Calculated properties

DFT-r2SCAN gives LaScNi$_2$Ga$_2$ (P$\bar{3}$m1) an average volume per atom of 18 Å^3/atom.
DFT-r2SCAN gives AlGa3Se2S2Te2 (P1) an average volume per atom of 27 Å^3/atom.